- CsAgO2 [Cmcm]: evGW0@r2SCAN calculated E_g 3.58 eV